First-principles data

[vdW-DF-cx] YTe₃ (yttrium tritelluride) (Cmcm, #63): magnetic moment = 0.00 μB/atom
[r²SCAN] Mn₈Ru₆Si₄Bi₅ (Cmmm, #65): magnetic moment = 0.00 μB/atom
[r2SCAN+rVV10] MgIn₄As₄Te (P-3m1, #164): magnetic moment = 0.00 μB/atom
[r²SCAN] NbB2 (C2/m): magnetic moment = 0.00 μB/atom
[r²SCAN] Bi₂In₃O₈ (C2/m, #12) (remark: the magnetic order is undecided): magnetic moment = 0.05 μB/atom
[r²SCAN] PtCu2Be9 (P-4m2): magnetic moment = 0.00 μB/atom
[r²SCAN] KBa4SiS4 (Pban): magnetic moment = 0.00 μB/atom
[r²SCAN] NiIr₃O₆ (P2/m, #10): magnetic moment = 0.16 μB/atom
[r²SCAN] Ba2TeSe5 (Cmm2): magnetic moment = 0.00 μB/atom
[r²SCAN] Cu3As (Cmcm): magnetic moment = 0.00 μB/atom
[r²SCAN] HgZnTi₅N₄ (P3m1, #156): magnetic moment = 0.00 μB/atom
[r²SCAN] BaMn₄FeGe₂Sb (P4/mmm, #123) (remark: the magnetic order is undecided): magnetic moment = 0.00 μB/atom
[r2SCANh] Ac₄PoTe₅ (Pmc2₁, #26): magnetic moment = 0.00 μB/atom
[r²SCAN] Mg₃Be₂Mo₂N₆ (P-3m1, #164): magnetic moment = 0.00 μB/atom
[r²SCAN] RbCrO₂ (P6₃/mmc, #194): magnetic moment = 0.00 μB/atom
[r²SCAN] Ba₇PtTi₃₂O₇₂ (Amm2, #38): magnetic moment = 0.00 μB/atom